First-principles data

Q: What does r2SCAN meta-GGA give for ZnO (P63mc) with Ge on 2.08% of the Zn sites (8.8×10²⁰ cm⁻³) (periodic array of neutral dopants, at the undoped r2SCAN lattice, site symmetry 3m, no spin-orbit coupling) (remark: the same calculation in HSE06 missed its lab check)?
A: The conduction-electron optical mass m_opt is 0.528 m_e and the bare plasma energy is 2.15 eV.

Q: What does ωB97M-V//ωB97X-D3(BJ) give for gaseous Cu(nacnac)(OH2) (name: aqua(N,N'-dimethyl-2,4-pentanediiminato)copper) (remark: not checked against measurements)?
A: The vertical ionization energy is 6.27 eV.

Q: What does LAK on r²SCAN geometries give for a Zn atom (bonded to 4 O; 3.68 Å from the defect) at interstitial H (charge -1; as H on metal; nearest metals Zn at 1.6 Å, Zn at 1.8 Å, Zn at 2.2 Å, Zn at 3.3 Å and Zn at 3.3 Å) in indium zinc oxide (amorphous, 1 In per 5 Zn) (remark: such values missed their lab check; a learned potential made the glass; usually not the lowest form at this charge; includes a lasting rearrangement of the glass)?
A: The ⁶⁷Zn quadrupole coupling C_Q (eQV_zz/h) is 24.8 MHz.

Q: What does r2SCAN meta-GGA give for Ca on Al's site next to interstitial Cu in alpha-Al2O3 in R-3c (charge 0, atom: Ca with 6 O at 2.06 to 2.40 Å, part of the defect)?
A: The Ca Bader charge q (ground state) is 1.49 e.

Q: What does HSE06-D3(BJ)//r²SCAN+rVV10 give for the etch step (*O)3Si(NH2) + HCl(g) → (*O)3SiCl + NH3(g) (HCl replacing NH2) on α-cristobalite SiO₂(101) with 4.9 NH₂ per nm² (1.63 nm² cell) (remark: the surface is metastable, as it has a lower form)?
A: The calculated band gap of the thin slab before the reaction step, including surface states is 6.05 eV, the E_HOMO − E_vac of the slab before reaction is -6.70 eV, the E_LUMO (slab, before reaction, vs. vacuum) is -0.64 eV, the calculated gap between the highest occupied and lowest unoccupied levels of the thin slab, surface states included, after the step and loss of any gaseous product is 5.88 eV, the vacuum-referenced energy of the slab's highest occupied state after reaction and desorption of any volatile product is -6.74 eV and the lowest unoccupied eigenvalue of the reacted slab, referenced to the vacuum level, with no gas-phase products present is -0.86 eV.

Task: estimate the r2SCAN meta-GGA result for an interfacial O-vacancy–NH complex at the orthorhombic HfO₂(100)/amorphous SiO₂ interface (0.3 Å into the orthorhombic HfO2 from interface 1) (remark: one site in one model; a metastable level in HSE06; the same calculation in HSE06 missed its lab check).
Answer: Fermi energy, from the orthorhombic HfO₂ VBM, at which charge states +1 and 0 are equally stable 0.47 eV

Task: estimate the ωB97M-V//ωB97X-D3(BJ) result for the reactant-side complex (gas-phase ligand exchange, MoO₂Br₂ + Ga(CH₃)₃ → MoO₂(CH₃)Br + Ga(CH₃)₂Br) (singlet) (remark: not checked against measurements).
Answer: H − H(separated reactants) at 298 K -25.7 kJ mol⁻¹

Q: What does HSE06 ΔSCF on r²SCAN+rVV10 geometries give for an Al atom (in C4H10Al; bonded to 2 C, and to 2 F of the surface) of reacted AlEt3 (split into C4H10AlF (with F from the slab, on F) and C2H5 (on Si)) on β-Si₃N₄ (0001) surface holding 6.0 F atoms and 6.0 NH species per nm² (coverage 0.67 per nm²) (remark: not checked against measurements; other products may be lower)?
A: The shift in Al 2p3/2 binding energy from that of Al bonded to 3 C in triethylaluminium vapour is -0.01 eV.